Calculated properties

## Y$_8$Sn$_3$Te$_4$Se (R$\bar{3}$m, #166), 119Sn Mössbauer resonance
r²SCAN+rVV10 results
chemical isomer shift of tin relative to SnO$_2$ or CaSnO$_3$: 1.86 mm/s
QS(Sn): -0.09 mm/s
EFG tensor eigenvalue V$_{zz}$ for Sn: 0.96 ×10²¹ V/m²
electric field gradient asymmetry η at the tin nucleus: 0.69